{"compound": "B2AsSb", "space_group": "P-4m2", "system": "neutral O interstitial, 32-atom cell, from the pure elements", "method": "DFT-PBE", "defect formation energy [eV]": -0.96}
{"compound": "Mg₃ICl₅", "space_group": "P31m, trigonal", "system": "Mg_Cl× (site 1 of 2), 27-atom supercell, elemental reference states", "method": "r2SCAN+D3(BJ)", "defect formation energy [eV]": 5.95}
{"compound": "GaAl₃As₃Bi", "space_group": "R3m, rhombohedral", "system": "V_Al× (next to 1 As and 3 Bi), 32-atom supercell, elemental reference states", "method": "PET-OMat-S (machine-learned potential)", "defect formation energy [eV]": 0.64}
{"compound": "Sn3PbSe4", "space_group": "Pm-3m", "system": "neutral Pb-on-Se antisite (next to 6 Sn), 32-atom cell, from the pure elements", "method": "DFT (LDA)", "remark": "doubtful: it includes the strain energy of another functional's geometry", "defect formation energy [eV]": 1.76}
{"compound": "BaSrHfTiO₆", "space_group": "F4̄3m, cubic", "system": "Sr_Hf×, 40-atom supercell, elemental reference states", "method": "MACE-MPA-0+D3(BJ) (machine-learned potential)", "defect formation energy [eV]": 7.39}
{"compound": "NbC (niobium carbide)", "space_group": "F4̄3m, cubic", "system": "Hᵢ×, 32-atom cell, C-rich growth conditions", "method": "SevenNet-l3i5 (machine-learned potential)", "defect formation energy [eV]": -0.07}
{"compound": "InGaSSe", "space_group": "P6̄m2, hexagonal", "system": "Gaᵢ×, 32-atom supercell, elemental reference states", "method": "PBE+D3(BJ)", "remark": "doubtful", "defect formation energy [eV]": 1.19}
{"compound": "Pb₃Ge₂Si", "space_group": "P3m1, trigonal", "system": "Ge_Pb× (next to 1 Ge and 3 Si), 24-atom supercell, elemental reference states", "method": "DFT-PBE", "defect formation energy [eV]": -0.20}
{"compound": "Ge₃Bi₂Te₆", "space_group": "Cm, monoclinic", "system": "V_Ge× (site 2 of 3), 33-atom supercell, elemental reference states", "method": "rVV10", "defect formation energy [eV]": 0.89}
{"compound": "HfZrO₃S", "space_group": "Pmm2, orthorhombic", "system": "Zrᵢ×, 24-atom supercell, elemental reference states", "method": "DFT-r2SCAN", "defect formation energy [eV]": 0.80}
{"compound": "Cd₂SeSO₈", "space_group": "Pm, monoclinic", "system": "V_O× (site 2 of 6), 24-atom supercell, elemental reference states", "method": "DFT-r2SCAN", "remark": "doubtful: it includes the strain energy of another functional's geometry", "defect formation energy [eV]": 1.31}
{"compound": "HfZr₂TiO₈", "space_group": "Cmmm, orthorhombic", "system": "Ti_Zr×, 24-atom supercell, elemental reference states", "method": "SevenNet-l3i5 (machine-learned potential)", "defect formation energy [eV]": 0.91}
{"compound": "Mg₂GeSiO₆", "space_group": "R3, rhombohedral", "system": "V_O× (site 1 of 2), 40-atom supercell, elemental reference states", "method": "SevenNet-l3i5 (machine-learned potential)", "defect formation energy [eV]": 5.99}
{"compound": "In₃GaSe₃S", "space_group": "P3m1, trigonal", "system": "V_Ga×, 32-atom supercell, elemental reference states", "method": "rVV10", "defect formation energy [eV]": 2.24}
{"compound": "Mg₂ZnO₃", "space_group": "Pmmm, orthorhombic", "system": "Mg_Zn×, 48-atom supercell, elemental reference states", "method": "DFT-PBE", "remark": "doubtful: it includes the strain energy of another functional's geometry", "defect formation energy [eV]": -2.54}
{"compound": "Ga₂AlNP₂", "space_group": "Imm2, orthorhombic", "system": "V_N×, 30-atom supercell, elemental reference states", "method": "DFT-PBEsol", "defect formation energy [eV]": 2.48}
{"compound": "GeSi₅N₈", "space_group": "Pm, monoclinic", "system": "Ge_Si× (site 2 of 5), 28-atom supercell, elemental reference states", "method": "DFT-PBE", "defect formation energy [eV]": 2.65}
{"compound": "Zn₂SnGeO₆", "space_group": "R3, rhombohedral", "system": "V_Sn×, 40-atom supercell, elemental reference states", "method": "DFT-PBE", "defect formation energy [eV]": 8.70}
{"compound": "Ti₅SnN₆", "space_group": "C2/m, monoclinic", "system": "V_Ti× (site 3 of 3), 24-atom supercell, elemental reference states", "method": "DFT-PBE", "defect formation energy [eV]": 2.31}
{"compound": "GaAl₃N₄", "space_group": "Cm, monoclinic", "system": "Liᵢ×, 32-atom supercell, elemental reference states", "method": "DFT (LDA)", "remark": "doubtful: it includes the strain energy of another functional's geometry", "defect formation energy [eV]": 2.94}
{"compound": "In₂AsSb", "space_group": "P3m1, trigonal", "system": "Inᵢ×, 36-atom supercell, elemental reference states", "method": "DFT-PBE", "defect formation energy [eV]": 1.08}
{"compound": "Al₄GeO₈", "space_group": "C2/m, monoclinic", "system": "V_O× (next to 2 Al and 1 Ge), 26-atom supercell, elemental reference states", "method": "PBEsol+D3(BJ)", "remark": "doubtful: it includes the strain energy of another functional's geometry", "defect formation energy [eV]": 5.66}
{"compound": "RuCuAl₄", "space_group": "P4/mmm, tetragonal", "system": "Ru_Al×, 24-atom supercell, elemental reference states", "method": "PET-OMAD-S (machine-learned potential)", "defect formation energy [eV]": 0.70}
{"compound": "PbSi4Ge5", "space_group": "Cm", "system": "neutral Pb-on-Si antisite (site 4 of 4), 30-atom cell, from the pure elements", "method": "DFT-PBEsol", "defect formation energy [eV]": 0.79}